α-cristobalite SiO₂(101) surface with 4.9 single silanol groups per nm², Fe atom (in FeHO; bonded to O, and to 2 O of the surface) of the adsorbed product of the step O-Fe(C5H5)* + H2O → O-Fe(OH)* + CpH (earlier: FeCp2 binds at O-H and loses Cp as CpH), coverage 0.61 per nm²; r²SCAN+rVV10 (remark: the product may have lower forms); bonded Fe–O distance 1.83 angstrom; closest Fe–O contact distance to the surface 1.83 angstrom; Fe-O bond length to surface (max) 2.21 angstrom; z − z(top heavy atom of the adsorbate-free surface) 0.4 angstrom